* cubic iridium (space group Fm-3m, #225), interstitial carbon paired with off-centre substitutional fluorine on the iridium site, 108-site supercell, C–F distance 4.77 Å, no shared host neighbors, C coordinated by 6 Ir and F by 3 Ir: RPBE on rescaled r2SCAN geometries (remark: not checked against measurements; may include binding to the vacancy beside F; the interaction reaches far, so further shells and periodic images may matter) E$_{bind}$ (> 0 attractive, < 0 repulsive) 0.101 eV
* hexagonal ruthenium (space group P6$_{3}$/mmc, #194), interstitial H paired with F sitting off-centre in the Ru vacancy, supercell with 96 lattice sites: PBEsol on rescaled r2SCAN geometries (remark: not checked against measurements; may include binding to the vacancy beside F; the interaction reaches far, so further shells and periodic images may matter) maximum binding energy among the configurations examined (attraction positive) 0.465 eV